{"formula": "Sn5S9Se", "sg": "P3m1", "xc": "MACE-MPA-0+D3(BJ) (machine-learned potential)", "c44 [GPa]": 12.08, "νH": 0.249}